Q: What does DFT (r2SCAN) give for trigonal ZrTiInN (P3̄m1, #164)?
A: The calculated band gap is 0.00 eV.